First-principles data

| Crystal | Space group | Theory | Result | lab value |
|---|---|---|---|---|
| cubic barium stannate | - | a calculation of effective masses (r2SCAN on HSE06's structure, without spin-orbit coupling) | mean hole mass 1.93 mₑ; density-of-states mass of the electrons 0.20 mₑ; electron mass in the lightest direction 0.20 mₑ; electron mass in the heaviest direction 0.20 mₑ; electrons' distance to the next band at their edge 3.90 eV; density-of-states mass of the holes 6.41 mₑ | BaSnO3 (Pm-3m): electron mass = 0.4 m_e (film, 298 K, La-doped, epitaxial on (001) SrTiO3, from thermopower vs carrier density) |
| OsSbS | P2_1/c, monoclinic | r2SCAN, averaged at 300 K | mean hole mass 0.92 mₑ | - |